Calculated properties

crystal, case, functional, density of electronic states g(E) within roughly 0.2 eV on either side of the Fermi level [states/eV per atom]
SnTaSe₄, two-dimensional crystal, r2SCAN, 0.247